TbAu2Si2 (I4/mmm): theory against experiment

Lattice constant a
- calculated, DFT-PBEsol: 4.239 Å
- expt.: 4.23 Å (ThCr2Si2 type, X-ray powder diffraction)

Lattice constant c
- calculated, DFT-PBEsol: 10.07 Å
- expt.: 10.16 Å (ThCr2Si2 type, X-ray powder diffraction)